DFT results

Crystal	Space group	Method	Mass per unit volume [g cm⁻³]	Energy relative to competing phases [meV per atom]	Cohesion energy [eV/atom]
Lu4O11Ta2	P2	PBE	9.23	99	7.16